formula, space group, system, method, "exfoliation energy (HSE06, no vdW correction) [meV/Å²]"
1T-titanium diselenide, P-3m1, "scheme: MBD-FI, parts: layers", HSE06 without dispersion (on r2SCAN+rVV10's structures), -1.2
ZrTiSe4, P2/m, "scheme: MBD-FI, parts: layers", the tool for HSE06 with many-body dispersion, -2.4
PbBi2Se4, R-3m, "scheme: MBD-FI, parts: layers", HSE06 without dispersion (on r2SCAN+rVV10's structures), -1.0
beta-HfNBr, R-3m, "scheme: MBD-FI, parts: layers", HSE06 without dispersion (on r2SCAN+rVV10's structures), -2.7
ZrSBr, Pmmn, "scheme: MBD-FI, parts: layers", HSE06 without dispersion (on r2SCAN+rVV10's structures), -2.8
Ge3As2Te6, R-3m, "scheme: MBD-FI, parts: layers", HSE06 without dispersion (on r2SCAN+rVV10's structures), -0.6
TiGeTe4, P2/m, "scheme: MBD-FI, parts: layers", HSE06 without dispersion (on r2SCAN+rVV10's structures), -1.5
Si2Se, Cmcm, "scheme: MBD-FI, parts: layers", the tool for HSE06 with many-body dispersion, -2.7
CaSn2P2, P6_3/mmc, "scheme: MBD-FI, parts: layers", HSE06 without dispersion (on r2SCAN+rVV10's structures), -0.1
Ta2Mo2O11, R-3m, "scheme: MBD-FI, parts: layers", HSE06 without dispersion (on r2SCAN+D4's structures), 6.1